Calculated properties

Calculations on Si-site Au (AuSi) in alpha-quartz SiO₂ (#154) (charge 0, spin 1/2, about C1 symmetry, nucleus: Au with 4 O at 1.88 to 1.92 Å, part of the defect, 1.88 Å from the atom with the most spin) with r2SCAN on HSE06 geometries (remark: transition-metal guests' couplings missed their lab check; the orbital term is left out, and may be large) yield an isotropic ¹⁹⁷Au hyperfine coupling a of -58.5 MHz and an axial ¹⁹⁷Au hyperfine coupling b (A∥ = a + 2b) of -13.6 MHz. With HSE06 at r2SCAN's lattice, we obtain for a defect pair of an O interstitial and Ga-site Al (Oᵢ–Al_Ga) in InGaZnO₄ (indium gallium zinc oxide) (#10) (Ga and Zn ordered in rows, charge 0, Cs symmetry, local vibrational mode: the highest of 2, mainly a stretch of O-O) (remark: its lab check passed, but had no case like this) a harmonic wavenumber of 1078 cm-1.